Simulation summary

Crystal & System & Functional & Remark & Result \\
\hline
SiH on O/Ru(0001) at an O precoverage of 11.8 atoms/nm² & surface cell area 1.02 nm² & r²SCAN+rVV10//rev-vdW-DF2 & the same calculation in rev-vdW-DF2 missed its lab check on clean surfaces & formation energy (reference species: SiH4(g), H2(g)) -0.76 eV; change in adsorbate binding energy from the clean surface (positive = weakened, negative = strengthened) 1.02 eV \\
CH3CH(CH3)O on Rh(111) & - & rev-vdW-DF2 & this method missed its lab check & ΔE_f (vs. CH4(g), H2O(g), H2(g)) 1.54 eV \\
adsorbed cyclo[CCHCHCHCHCH] on the Al-terminated RuAl(100) surface & - & optB88-vdW//rev-vdW-DF2 & the same calculation in rev-vdW-DF2 missed its lab check & formation energy (reference species: CH4(g), H2(g)) 5.91 eV \\
vacant O site in amorphous InGaZnO4 (3 K/ps quench) & average over sites, Fermi energy at the conduction band bottom, with respect to ½O2 & HSE06 (relaxed in HSE06) & a learned potential made the glass; not checked against measurements & formation energy of the defect in the +2 charge state 3.36 eV \\